Computed values

compound	symmetry	functional	ΔE_f [eV atom⁻¹]
Cs2PuV3F12	C2/m, No. 12	r²SCAN+U	-3.35
ZrNbMo14	Cmmm, No. 65	r2SCAN	-0.02